Computed values

wurtzite GaN in P63mc, F on N's site next to Zn on Ga's site, in its lowest form at each charge | HSE (remark: not checked against measurements) | ΔV_rel (q = +1, EF = EV) 6.7 Å3 | relaxation volume (charge state +1, electron reservoir at the CBM) 12.8 Å3 | gradient of formation energy against tensile biaxial strain, (001) plane, charge +1, p-type limit (EF at VBM) -156 meV/% | slope of defect formation energy vs. tensile strain, uniaxial stress along [100], charge +1, Fermi level at the valence band edge -53 meV/%
rutile GeO2 in No. 136, Fe(Ge), energetically preferred configuration in each charge state | r²SCAN (remark: not checked against measurements) | ΔV_rel (q = -1, EF = EV) 4.9 Å3 | relaxation volume (charge state -1, electron reservoir at the CBM) -3.3 Å3